Relaxed structures from a DFT study of the aqueous cleavage of the In-N bond of In(OH)F(H2O)-NHIn(OH)2(H2O) (a cluster model of InN) by water; 3 further explicit waters, hydrolysis

They can include metastable forms and fragments. Learned potentials proposed many of the starting structures.

The products' complex (1 F, 16 H, 2 In, 1 N and 9 O atoms, singlet), relaxed in B3LYP-D4 in a continuum of water:
29
pbc="F F F"
O -1.556 -0.166 0.828
In 0.05 1.152 1.161
O 1.64 2.397 1.683
O 1.487 -0.592 1.002
N -1.378 2.908 1.456
In 0.313 -2.143 -2.197
O 0.859 -0.162 -2.648
O -0.2 0.633 3.448
F 2.164 -2.956 -2.79
O 0.096 1.625 -1.031
O -0.725 -3.298 -3.572
O 0.57 -2.66 -0.173
O -1.684 -1.258 -1.478
H -1.529 -0.897 1.464
H 2.47 1.899 1.661
H 1.126 -1.437 0.528
H -1.674 -3.137 -3.462
H -1.674 2.997 2.432
H 1.809 -0.106 -2.83
H -0.947 3.798 1.191
H -0.565 -0.253 3.611
H 0.615 2.422 -1.221
H 0.44 0.89 -1.683
H 2.307 -0.352 0.543
H 0.646 0.654 3.926
H 1.226 -3.369 -0.096
H -2.227 2.804 0.894
H -1.626 -0.801 -0.555
H -2.033 -0.591 -2.089

The reactants' complex (1 F, 16 H, 2 In, 1 N and 9 O atoms, singlet), relaxed in B3LYP-D4 in a continuum of water:
29
pbc="F F F"
O -1.203 0.297 -2.344
In -1.716 1.033 -0.447
O -3.378 2.229 -0.268
O -0.362 2.835 -0.883
N -0.335 0.448 1.089
In 1.668 -0.184 0.328
O 1.914 1.825 -0.37
O 1.296 -2.122 1.129
F 3.635 -0.691 -0.208
O -2.82 -0.965 -0.094
O 2.557 0.503 2.418
O -1.04 -2.892 0.221
O 1.011 -0.869 -1.758
H -1.014 1.03 -2.949
H -4.13 1.697 0.034
H 2.559 1.877 -1.09
H 0.603 2.493 -0.705
H -0.734 -0.301 1.659
H -0.506 3.579 -0.278
H -0.198 1.24 1.723
H 1.995 -2.736 0.861
H -3.383 -1.219 -0.842
H -2.159 -1.716 0.024
H 3.156 1.263 2.331
H 3.088 -0.189 2.845
H -1.356 -3.59 0.813
H -0.132 -2.618 0.583
H 0.133 -0.43 -2.052
H 0.849 -1.826 -1.77
